Crystal, Symmetry, System, Functional, Remark, Result
"BN adsorption on Ni-terminated δ-Ni2Si(100), axes ordered b < a < c", -, -, r2SCAN+rVV10//rev-vdW-DF2, the same calculation in rev-vdW-DF2 missed its lab check, "reaction energy to form it from the gases BH3, NH3 and H2 -0.70 eV"
"hydroxylated monoclinic HfO2(-111), with 2.3 terminal OH and 2.3 bridging OH per nm²", -, "band of the bend of OH bonded to two Hf (the 3rd highest in wavenumber of 3 such; one mode per cell) at the reacting site after the step OH* + EtSH → SEt* + H2O, 1.3 nm² cell", rev-vdW-DF2, such values missed their lab check in r2SCAN+rVV10; the product may have lower forms, wave number (harmonic) 771 cm⁻¹
Pd3Bi2S2, I213, r2SCAN structure, PBEsol + Boltzmann transport with a constant mean free path, the same calculation in r2SCAN missed its lab check, ordinary Hall coefficient for ωcτ ≪ 1 at 295 K (RH < 0 for electrons) 5.20 ×10⁻¹⁰ m³/C
the gas-phase reaction MoO2Br2 + SiH4 → MoO2HBr + SiH3Br, -, -, ωB97M-V//PBE0-D3(BJ), not checked against measurements, "Δ‡H (one step, 298 K, from separated reactants) 109.9 kJ/mol; one-step free-energy barrier at T = 298 K and p = 1 bar, measured from the isolated reactants 151 kJ/mol; one-step free-energy barrier at T = 500 K and p = 1 bar, measured from the isolated reactants 180 kJ/mol; one-step free-energy barrier at T = 700 K and p = 1 bar, measured from the isolated reactants 209 kJ/mol"
rutile phase of TiO2, -, "(001) film clamped to the lattice of WO2, space group I-4, the ideal rutile cell's axes a ≤ b, single domain at 0 K and fixed strain", DFT (LDA), the same calculation in r2SCAN+rVV10 missed its lab check; undoped rutile TiO2 comes out much too soft, ΔD/(ε0 ΔE) normal to the film between E = ±1 MV/cm 72.2; out-of-plane induced polarization at 1 MV/cm 6.31 μC cm⁻²; volumetric energy storage density (ESD) at 1 MV/cm applied across the film thickness 3.14 J/cm³
pair of neutral Ca and Ta atoms in vacuum, -, "lowest electronic state found, spin-unrestricted", scalar-relativistic r2SCAN, -, N↑ − N↓ at 1.3 Å separation 3; N↑ − N↓ at 1.4 Å separation 3; N↑ − N↓ at 1.5 Å separation 3; N↑ − N↓ at 1.6 Å separation 3; N↑ − N↓ at 1.8 Å separation 5; N↑ − N↓ at 2 Å separation 5
SiCl2 adsorbed on the hydrogen-terminated Si0.5Ge0.5(100) surface with a (2×1) dimer reconstruction and a single H on each dimer atom, -, "coverage 0.82 per nm², reacted: its Si on 1 Ge and 1 Si, inserted into a surface bond, and in the surface 1 Ge-Si bond opened", ωB97M-V//r2SCAN+rVV10, not checked against measurements; one random arrangement of the alloy; other products may be lower, reactive adsorption energy from the gas (negative if exothermic) -2.01 eV
amorphous HfO2 between TiN(001) electrodes with 5.2 more O per nm², -, O atom (bonded to 3 Hf at 2.05 to 2.09 Å; 4.1 Å into the amorphous HfO2 from the electrode's outer plane) in a stack, r2SCAN ΔSCF, "atoms' shifts narrowly missed their lab check; one small model of the interface; the stack has a lower, rebuilt form; the shift's zero is unsure by a few tenths of an eV", O 1s binding energy shift relative to the average in amorphous HfO2 at 3 to 5.5 Å from the metal -0.11 eV
pair of neutral Ni and Cd atoms in vacuum, -, "lowest electronic state found, head-on collision, by centre-of-mass energy", scalar-relativistic LDA, not checked against measurements, distance of closest approach at 1 eV 1.883 angstrom; distance of closest approach at 3 eV 1.742 angstrom; distance of closest approach at 10 eV 1.555 angstrom; distance of closest approach at 30 eV 1.339 angstrom; distance of closest approach at 100 eV 1.082 angstrom; distance of closest approach at 300 eV 0.840 angstrom
yttrium-doped tetragonal HfO2 (space group P42/nmc) with Y on 6.25% of its cation sites and compensating vacancies on 1.56% of its O sites, -, "clamped to the polar phase's (001) plane at -1% biaxial strain, in its own lowest orientation, one quasi-random Hf30Y2O63 cell", r2SCAN+rVV10, not checked against measurements, shortest pseudocubic lattice parameter 4.984 angstrom; intermediate pseudocubic lattice parameter 5.089 angstrom; length of the longest pseudocubic cell edge 5.192 angstrom
gas-phase TaF5···Zn(C2H5)2 adduct formed prior to ligand exchange to Ta(C2H5)F4 and Zn(C2H5)F, -, singlet, ωB97X-D3(BJ), -, scissile Ta–F bond distance 1.89 angstrom; Mayer bond index of the Ta-F bond that the reaction cleaves 0.97; scissile Zn–C bond distance 1.97 angstrom; Mayer bond index of the Zn-C bond that the reaction cleaves 0.93; Ta-C bond distance (bond that forms during the reaction) 3.70 angstrom; Ta–C Mayer BO (bond made in the reaction) 0.00
"octafluorocyclobutane adsorbed on hydroxylated monoclinic ZrO2(-111), with 4.5 bridging OH per nm²", -, "coverage 0.75 per nm², intact", RPBE-D3//r2SCAN+rVV10, not checked against measurements, "adsorption energy, negative when adsorption is favourable -0.28 eV"